First-principles data

1. BaNbS3 in No. 194: r2SCAN meta-GGA theoretical density 4.56 g/cc, energy relative to competing phases 19 meV per atom, cohesive energy (E_coh) 5.19 eV atom⁻¹, DOS at E_F 0.21 per eV per atom
2. KMnO2 in No. 122: HSE06 hybrid DFT calculated energy band gap 2.27 eV